Calculated properties

Crystal, System, Method, Remark, Result
amorphous gallium-zinc oxide (2:1 Ga:Zn), "Ga atom (bonded to 4 O; 2.44 Å from the defect) at an O vacancy holding two H (charge +2; as one H on metal and a hydroxyl; the missing O was bonded to 2 Ga and 1 Zn; nearest metals Ga at 1.8 Å, Ga at 1.9 Å, Zn at 3.2 Å, Ga at 3.4 Å and Ga at 3.5 Å)", HSE06 on r2SCAN geometries, such values missed their lab check; a learned potential made the glass, quadrupole coupling C_Q of ⁷¹Ga 14.4 MHz
amorphous gallium-zinc oxide (1:2 Ga:Zn), "Ga atom (bonded to 4 O; 3.42 Å from the defect) at an O vacancy holding one H (charge +1; as H on metal; the missing O was bonded to 4 Zn; nearest metals Zn at 1.7 Å, Zn at 1.9 Å, Zn at 2.1 Å, Zn at 2.4 Å and Zn at 3.4 Å)", LAK on r2SCAN geometries, "such values missed their lab check; a learned potential made the glass; the sign means little, as η is near 1", quadrupole coupling C_Q of ⁷¹Ga 11.7 MHz
amorphous Ga-Zn oxide (Ga:Zn = 1:1), "Ga atom (bonded to 4 O; to 5 O without the defect; 2.01 Å from the defect) at an O vacancy (charge +2; the missing O was bonded to 2 Ga and 1 Zn; nearest metals Ga at 2.0 Å, Ga at 2.4 Å, Zn at 2.7 Å, Ga at 3.5 Å and Ga at 3.7 Å)", r²SCAN, such values missed their lab check; a learned potential made the glass, quadrupole coupling C_Q of ⁷¹Ga -39.2 MHz; field-gradient asymmetry η 0.53
amorphous gallium-zinc oxide (5:1 Ga:Zn), "Ga atom (bonded to 4 O; 3.87 Å from the defect) at an O vacancy with one H 2.1 Å away (charge -1; as H on metal; the missing O was bonded to 3 Ga; the metals nearest to the vacant site are Ga at 1.5 Å, Ga at 1.6 Å, Ga at 2.1 Å, Ga at 3.2 Å and Zn at 3.3 Å)", LAK on r2SCAN geometries, such values missed their lab check; a learned potential made the glass; metals trap two of the electrons, quadrupole coupling C_Q of ⁷¹Ga 21.1 MHz